We ran LAK on orthorhombic AuAlO2 (space group Pna2_1, No. 33) and found that its m_e* is 0.99 mₑ.